Calculations on a neutral Pd-on-Ni antisite in Pd3Ni [P4/mmm] (32-atom cell, Pd-rich) with PBEsol yield a formation energy E_f of 0.3 eV.